DFT results

HSE06 predicts that Au on Si's site next to Sb on Si's site in diamond cubic Si (space group Fd-3m) (charge +1, spin 1/2, about Cs symmetry, nucleus: Sb with 3 Si at 2.53 to 2.54 Å and 1 Au at 2.61 Å, part of the defect, 4.08 Å from the atom with the most spin) (remark: the ground state is unsure; the isotropic part lacks core polarization) has an isotropic part of the ¹²¹Sb hyperfine tensor of -41.9 MHz and a b(¹²¹Sb) (hyperfine convention A∥ = a + 2b) of 8.33 MHz.
DD-PBE0 on HSE06 geometries gives Sb on Ge's site next to a vacancy of Ge in diamond-cubic Ge (space group Fd-3m) (at the measured lattice, charge -1, spin 1, about C3v symmetry, nucleus: Sb with 3 Ge at 2.66 Å, part of the defect, 3.36 Å from the atom with the most spin) (remark: the ground state is unsure; probably depends on the cell's size; the isotropic part lacks core polarization) an isotropic part of the ¹²¹Sb hyperfine tensor of -21.5 MHz and a b(¹²¹Sb) (hyperfine convention A∥ = a + 2b) of 0.59 MHz.